Calculated properties

| Crystal | Case | Functional | Remark | ¹⁷O quadrupolar coupling constant C_Q [MHz] |
|---|---|---|---|---|
| low-density non-crystalline InGaZnO4 (mass density 4.75 g/cm³) | O atom (bonded to 2 In and 1 Zn; 3.00 Å from the defect) at an O vacancy holding one H (charge -1; as H on metal; the missing O was bonded to 2 In and 1 Ga; nearest metals Ga at 1.7 Å, In at 1.9 Å, Ga at 3.3 Å, Zn at 3.6 Å and In at 3.7 Å) | HSE06 on r2SCAN geometries | such values missed their lab check; a learned potential made the glass; it may ionize in a larger cell; metals trap two of the electrons, and in HSE06 such forms are almost never as stable as charge +1 | 5.79 |